C20H14N4 (P-1), external pressure of 3 GPa by r²SCAN+D3(BJ) → average electron effective mass 1.61 m0
C6H4BrPO2 (P1), at 2 GPa by rVV10 → average electron effective mass 1.27 m0